First-principles data

crystal & space group & case & theory & remark & defect formation energy [eV] \\
\hline
Sn$_3$PtS$_4$Se$_4$ & P3m1 & neutral tin-on-selenium antisite (site 4 of 4), 48-atom host supercell, chemical potentials taken from the elemental phases & r2SCAN+rVV10 & doubtful: it includes the strain energy of another functional's geometry & 1.50 \\
Hf$_4$CN$_3$ & C2/m & neutral carbon vacancy, 48-atom host supercell, chemical potentials taken from the elemental phases & hybrid DFT (HSE06) & doubtful: it includes the strain energy of another functional's geometry & 2.23 \\
Rb3RhF6 & P-1 & neutral Rb vacancy (7-fold site), 30-atom cell, from the pure elements & DFT-PBEsol & - & 3.17 \\
Ga$_2$Al$_4$P$_3$Sb$_3$ & Pm & neutral aluminum-on-antimony antisite (next to 4 Al), 48-atom host supercell, chemical potentials taken from the elemental phases & DFT (r2SCAN) & doubtful & 2.35 \\
CsAlTe3 & P21/c & neutral Ar interstitial, 40-atom cell, from the pure elements & hybrid DFT (HSE06) & doubtful: it includes the strain energy of another functional's geometry & 0.84 \\
Mg$_3$Pd$_4$Al & I4/mmm & neutral aluminum vacancy, 32-atom host supercell, chemical potentials taken from the elemental phases & DFT (r2SCAN) & - & 2.62 \\
LiH3Se2O6 & P1 & neutral H vacancy (site 2 of 3), 72-atom cell, from the pure elements & hybrid DFT (HSE06) & - & 2.81 \\
BaMg$_6$Zn$_4$ & P-6m2 & neutral barium self-interstitial, 33-atom host supercell, chemical potentials taken from the elemental phases & MS0 & doubtful: it includes the strain energy of another functional's geometry & 2.39 \\
ZrCu9In2 & R-3m & neutral Cu vacancy (site 2 of 3), 36-atom cell, from the pure elements & hybrid DFT (HSE06) & doubtful: it includes the strain energy of another functional's geometry & 1.19 \\
YSeF & Pnma & neutral yttrium vacancy, 24-atom host supercell, chemical potentials taken from the elemental phases & DFT (LDA) & doubtful: it includes the strain energy of another functional's geometry & 8.48 \\
InGaSe$_2$ & P3m1 & neutral selenium vacancy (site 2 of 4), 32-atom host supercell, chemical potentials taken from the elemental phases & DFT (LDA) & doubtful: it includes the strain energy of another functional's geometry & 2.18 \\
V3AlC2 & P63/mmc & neutral H interstitial, 48-atom cell, from the pure elements & MACE-MPA-0 (machine-learned potential) & - & 0.15 \\
ZrPtAl & P-62c & neutral zirconium-on-platinum antisite (next to 6 Al and 3 Zr), 36-atom host supercell, chemical potentials taken from the elemental phases & PET-OMAD-S (machine-learned potential) & - & 3.79 \\
BaPt$_2$Sb$_2$ & C2/m & neutral barium vacancy, 40-atom host supercell, chemical potentials taken from the elemental phases & rev-vdW-DF2 & doubtful: it includes the strain energy of another functional's geometry & 3.73 \\
HfTiSSe$_3$ & - & neutral titanium vacancy in a sheet, 36-atom host supercell, chemical potentials taken from the elemental phases & PET-OMAD-S (machine-learned potential) & - & 5.76 \\
orthorhombic Ga2Se3 & Imm2 & neutral Se interstitial, 45-atom cell, Se-rich & hybrid DFT (HSE06) & doubtful: it includes the strain energy of another functional's geometry & 1.69 \\
BaAgAlH$_6$ & F-43m & neutral silver vacancy, 36-atom host supercell, chemical potentials taken from the elemental phases & DFT-PBEsol & - & 0.00 \\
SrPd$_6$Sb$_4$ & P-6m2 & neutral palladium-on-antimony antisite (9-fold site), 33-atom host supercell, chemical potentials taken from the elemental phases & LAK & doubtful: it includes the strain energy of another functional's geometry & 1.33 \\
MgZrPdAg & F-43m & neutral Ag-on-Zr antisite, 32-atom cell, from the pure elements & PET-OMat-S (machine-learned potential) & - & 0.62 \\
HfIr$_6$Si$_4$ & P-6m2 & neutral hafnium-on-iridium antisite (12-fold site), 33-atom host supercell, chemical potentials taken from the elemental phases & r2SCAN-L & doubtful: it includes the strain energy of another functional's geometry & 1.79 \\
Ni$_2$CuAl$_4$ & R3m & neutral copper-on-nickel antisite (next to 3 Al, 3 Cu and 6 Ni), 28-atom host supercell, chemical potentials taken from the elemental phases & DFT (r2SCAN) & - & 0.14 \\
Ti$_4$Pd$_5$Zn & P4/mmm & neutral zinc-on-titanium antisite (site 1 of 2), 40-atom host supercell, chemical potentials taken from the elemental phases & PET-MAD-S 1.6 (machine-learned potential) & - & 0.00 \\
Nb$_3$Ni$_2$ & I4/mmm & neutral niobium vacancy (14-fold site), 25-site supercell, μ_Nb at the Nb-rich limit & MACE-MPA-0 (machine-learned potential) & - & 2.64 \\
Zr3VC2 & P63/mmc & neutral C vacancy, 36-atom cell, from the pure elements & hybrid DFT (HSE06) & not the ground state; doubtful: it includes the strain energy of another functional's geometry & 2.35 \\